First-principles data

| crystal | symmetry | system | theory | remark | surface energy per unit area [J/m²] |
|---|---|---|---|---|---|
| IrAu8 | No. 139 | (110) facet, t_film = 12.2 Å | BEEF-vdW | doubtful: it includes the strain energy of another functional's geometry | 0.87 |